Computed values

With transition-state theory on ωB97M-V//r2SCAN+rVV10, we obtain for the reaction N-H* + Ru(EtCp)(NC4H4) → N-Ru(EtCp)* + pyrrole (Ru(EtCp)(NC4H4) = (ethylcyclopentadienyl)(pyrrolyl)ruthenium) at a full inhibitor layer of acetylacetone (enol) (bound by Hacac + NH2* → C5H7O2* + NH3; 3.4 per nm²) on amorphous Si3N4 surface with 4.3 NH2 nm⁻² and 4.3 NH nm⁻² (in-plane cell area 1.16 nm², pressure of the gas 10 Pa) (remark: not checked against measurements; from a constrained structure, not a true saddle; its edge-sharing tetrahedra may be unusually reactive; one patch of a glass that a learned potential made; the slab has a lower form; with estimated vibrations) an activation energy of the reaction from the adsorbed state, from the local Arrhenius slope at 250 °C of 6.02 eV, a decadic logarithm of the rate coefficient in s⁻¹ for reaction out of the adsorbed state at 250 °C of -45.7 and a log10 of the reactive sticking coefficient at 250 °C of -56.7. With r2SCAN+rVV10, we obtain for the reaction Si-O + NH3 → Si-NH2 + H-O of one molecule with one Si-O bond in amorphous SiO2 of ordinary density, built by bond switching (at one 1.61 Å bond picked as typical, with the attacked Si bonded to 4 O, and the leaving O to 2 Si at an angle of 132° to the bond) (remark: not checked against measurements; the glass is a bond-switching model) an energy of the molecular precursor state relative to the gas-phase molecule plus the empty glass of -0.28 eV. With HSE06 on r2SCAN geometries, we obtain for a Zn atom (bonded to 4 O at 1.86 to 2.08 Å) in a-InZnO (In:Zn = 1:3) (pristine structure from quench run 4) (remark: such values missed their lab check; a learned potential made the glass) a zinc-67 quadrupolar coupling C_Q of -29.4 MHz. With transition-state theory with Eckart tunneling on r2SCAN-D4//ωB97X-D3(BJ), we obtain for RhCl(CO) + HI → RhHClI(CO) (gas phase, oxidative addition) (remark: the same calculation in ωB97M-V missed its lab check on rates; needs a change of spin, so may be far slower; overstated, as the saddle lies below the reactants; may be far slower at low pressure) a base-10 logarithm of the bimolecular rate constant in cm³ molecule⁻¹ s⁻¹ for the singlet path at 100 °C in the high-pressure limit of -9.6, a base-10 logarithm of the bimolecular rate constant in cm³ molecule⁻¹ s⁻¹ for the singlet path at 200 °C in the high-pressure limit of -9.5, a base-10 logarithm of the bimolecular rate constant in cm³ molecule⁻¹ s⁻¹ for the singlet path at 300 °C in the high-pressure limit of -9.5 and a base-10 logarithm of the bimolecular rate constant in cm³ molecule⁻¹ s⁻¹ for the singlet path at 400 °C in the high-pressure limit of -9.5. Calculations on a Sb-for-Ga substitution (Sb_Ga) in zinc-blende GaAs (charge +2, atom: Ga with 4 As at 2.44 to 2.50 Å, 4.1 Å from the defect) with r2SCAN ΔSCF (remark: such values missed their lab check, which had only other elements; one k-point can split like atoms by about 0.3 eV) yield a Ga 2p core-level shift relative to the perfect crystal of 0.52 eV, a Ga 2p BE shift due to initial-state effects, relative to the perfect lattice of 0.53 eV and a ΔEB(Ga 2p) due to final-state effects (vs. the pristine host) of -0.01 eV. Calculations on the complex formed by a F-for-O substitution and H in an interstitial position (F_O–H_i) in monoclinic HfO2 (charge +1, spin 1/2, on the O site with 3 Hf at a mean 2.08 Å, about C1 symmetry, nucleus: Hf with 7 O at 2.05 to 2.27 Å, 5.66 Å from the atom with the most spin) with HSE06 hybrid DFT (remark: hardly checked against measurements for such a metal; this charge is never the stable one; the orbital term is left out, and may be large; the isotropic part lacks core polarization) yield a ¹⁷⁷Hf A-tensor eigenvalue of smallest magnitude of 15.4 MHz, a principal component of A(¹⁷⁷Hf) with the second-largest magnitude of 16.4 MHz and a ¹⁷⁷Hf HFC principal value Aii (greatest in magnitude) of 16.8 MHz. Calculations on (diethylamino)trimethylsilane adsorbed on clean (110) surface of molybdenum (in-plane cell area 1.12 nm²) with r2SCAN+rVV10 yield a shift in the slab cell's dipole moment caused by adsorption (positive end towards vacuum counted as positive) of 0.88 e Å, a ΔΦ of -1.45 eV, a zero-point energy correction to the adsorption energy of -0.05 eV and a molar entropy of adsorption (harmonic) at 250 °C and 1 bar of -209 J/(mol K). With ωB97M-V/C-PCM//B3LYP-D4, we obtain for the aqueous cleavage of the Sn-O bond of Sn(OH)3-OSn(OH)2CH3 (a cluster model of a tin-oxo resist) by HF with H3O⁺ (with 3 extra waters treated explicitly, 1 mol L⁻¹ preassembled etchant, metal first coordinates the incoming group) (remark: this method missed its lab check; includes the metal's uptake of water; the metal may hold too few waters; forms with a further bridge, which can be much lower, were left out) a relative Gibbs energy of the post-reaction complex (25 °C, separated reactants as zero) of -84.3 kJ/mol. Calculations on solid Nb(NtBu)(NMe2)3 (molecular crystal, space group R-3, 2 formula units per primitive cell, an ordered model of a disordered crystal) with PBE0-D4//rev-vdW-DF2 (remark: the same calculation in rev-vdW-DF2 missed its lab check on differences between like compounds; melting and decomposition are ignored; this method overstates metal-organics' vapor pressures, on average over tenfold) yield a log₁₀(P_sat/Pa) at 25 °C of 2.2, a log₁₀(P_sat/Pa) at 75 °C of 4.2, a log₁₀(P_sat/Pa) at 125 °C of 5.7 and a sublimation temperature T_sub at a vapour pressure of 1 mmHg of 297 K. With ωB97M-V//ωB97X-D3(BJ), we obtain for the gas-phase dissociation W(vinyl)Cl5 → W(vinyl)Cl4 + Cl (remark: not checked against measurements) a BDE(0 K) of 1.70 eV. Calculations on the gas-phase dissociative ionization e⁻ + 2-C4F8 → CF3CFCCF3⁺ (rearranged) + F + 2 e⁻ (parent molecule: (E)-octafluoro-2-butene) with r2SCAN-D4//ωB97X-D3(BJ) yield a thermochemical threshold at 0 K of 13.00 eV. Calculations on the 24 Zn atoms in amorphous InGaZnO4 (defect-free, quenched sample 4) with r2SCAN meta-GGA (remark: such values missed their lab check; a learned potential made the glass) yield a mean absolute C_Q(⁶⁷Zn) (all sites) of 23.5 MHz and a mean absolute ⁶⁷Zn quadrupolar coupling constant C_Q over the 21 sites coordinated by 4 O atoms of 22.4 MHz. Calculations on a shorted PbTiO3 FeCAP (P4mm phase, (001) orientation) with SrO-terminated SrNbO3(001) on both sides (tFE = 17 cation layers, TiO2-terminated, cubic perovskite SrNbO3 strained to the FE lattice, sharp interfaces, single domain) with PBEsol on r2SCAN+rVV10 geometries (remark: the same calculation in r2SCAN+rVV10 missed its lab check; sensitive to the k-mesh; carriers spilled into the film in r2SCAN+rVV10, so barriers and fields reflect a pinned band edge, not the interface; includes any change in the interface's bonding) yield a change in electron Schottky barrier height on polarization reversal (P away from minus toward the electrode) of 0.53 eV. Calculations on the gas-phase reaction SnH2(NMe2)2 → SnH2(NMe2) + NMe2 with ωB97M-V//PBE0-D3(BJ) (remark: not checked against measurements) yield a bond dissociation enthalpy (BDE) at 298 K of 242.6 kJ/mol, a ΔGr at 298 K and 1 bar of 185 kJ/mol, a ΔGr at 500 K and 1 bar of 144 kJ/mol and a ΔGr at 700 K and 1 bar of 104 kJ/mol. Calculations on a single H trapped at an O vacancy in amorphous In–Ga–O with an In:Ga cation ratio of 1:1 (two H–Ga bonds (1.67 Å, 1.89 Å), first O neighbour of H at 2.52 Å, defect in the +1 charge state) with r2SCAN meta-GGA (remark: a learned potential made the glass; this method's wavenumbers just missed their lab check) yield an ω_max of H (harmonic) of 1542 cm-1 and a QTAIM charge of H of -0.48 e. Calculations on Pca2₁ HfO2 with Si on 6.25% of cation sites, the dopants filling neighbouring cation planes one after another along b (mechanically free, Hf30Si2O64 cell, homogeneous polarization reversal along the pathway through the tetragonal polymorph) with DFT-LDA (remark: not checked against measurements) yield a ferroelectric switching barrier of 8.2 meV per formula unit, an energy of the polarization-reversed state with respect to the starting state, for a fixed dopant arrangement of 0.6 meV per formula unit and a Ps along c (ΔP/2) of 46.3 μC cm⁻². With r2SCAN with HSE06 band edges, we obtain for F in an interstitial position (F_i) in A-type La2O3 (remark: a lower state may be missing; the guest may have taken a host atom's site) a maximum stable charge state of 1 e. Calculations on the aqueous oxidation of the Si-H bond of SiH(SiH3)2-H (a cluster model of silicon) by H2O2 with NH3 (stepwise oxidation mechanism, with 3 additional explicit waters, etchant as a preformed complex at 1 M) with LC-ωPBE-D3(BJ)/SMD//B3LYP-D4 (remark: this method missed its lab check) yield a ΔGRC relative to isolated reactants (T = 25 °C) of 25.1 kJ/mol, a Gibbs free energy change at 25 °C from the separated reactants to transition state 1 (Si-O bond-forming step) of 63.2 kJ/mol, a ΔG of the adduct intermediate with respect to the separate reactants at 25 °C of 61.6 kJ/mol, a ΔG‡ of TS2 measured from the separated reactants at 25 °C (H–O formation with Si–H and O–O scission) of 132.8 kJ/mol and a relative Gibbs energy of the post-reaction complex (25 °C, separated reactants as zero) of -381.6 kJ/mol. Calculations on the gas-phase silylation Sc(MeCp)3 + SiH4 → Sc(MeCp)2(SiH3) + MeCpH (MeCpH: 1-methylcyclopentadiene) with transition-state theory with Eckart tunneling on ωB97M-V//ωB97X-D3(BJ) (remark: not checked against measurements) yield a log10 of the reaction efficiency k/k_coll at 100 °C in the high-pressure limit of -19.5, a log10 of the reaction efficiency k/k_coll at 200 °C in the high-pressure limit of -16.4, a log10 of the reaction efficiency k/k_coll at 300 °C in the high-pressure limit of -14.3 and a log10 of the reaction efficiency k/k_coll at 400 °C in the high-pressure limit of -12.7. With r2SCAN+rVV10 + spin-orbit coupling, we obtain for Ga_B defect in a freestanding h-BN monolayer (remark: such values missed their lab check) a (0/-) CTL above the VBM of 3.77 eV and a charge-state transition energy E(0/-1) on the absolute vacuum scale of -2.27 eV. With ωB97M-V//ωB97X-D3(BJ), we obtain for the gas-phase dissociation ZrF2Cl⁻ → ZrF2 + Cl⁻ (remark: not checked against measurements; a ground state's spin is unsure) a 0 K dissociation energy of 2.96 eV. With LAK on r2SCAN geometries, we obtain for an O atom (bonded to 1 Ga and 3 Zn; 2.40 Å from the defect) at an O vacancy (charge +2; the missing O was bonded to 2 Ga and 2 Zn; nearest metals Zn at 1.6 Å, Zn at 2.1 Å, Ga at 2.4 Å, Ga at 2.9 Å and Zn at 3.1 Å) in a-GaZnO (Ga:Zn = 1:2) (remark: such values missed their lab check; a learned potential made the glass; includes a lasting rearrangement of the glass) a ¹⁷O NMR quadrupolar coupling parameter C_Q of -1.30 MHz. Calculations on the reaction N2H4* → 2 NH2* on Rh(111) precovered with 1.3 acac per nm² (1.57 nm² cell, acac: acetylacetonate) with harmonic transition-state theory on r2SCAN+rVV10//rev-vdW-DF2 (remark: the same calculation in rev-vdW-DF2 missed its lab check on clean surfaces' barriers; the slab's lower magnetic state isn't used) yield a base-10 logarithm of the forward reaction rate constant in s⁻¹ at 200 °C of 7.9, a base-10 logarithm of the forward reaction rate constant in s⁻¹ at 300 °C of 8.9, a base-10 logarithm of the forward reaction rate constant in s⁻¹ at 400 °C of 9.6 and a 300 °C reverse rate constant per site at unit coverages, log10(k/s⁻¹) of -2.7. Calculations on Cu(111) with adsorbed CH3CH(CH2)NC(CH3)NC(CH2)CH3 with RPBE//rev-vdW-DF2 (remark: the same calculation in rev-vdW-DF2 missed its lab check) yield a formation energy relative to CH4(g), NH3(g) and H2(g) of 11.45 eV.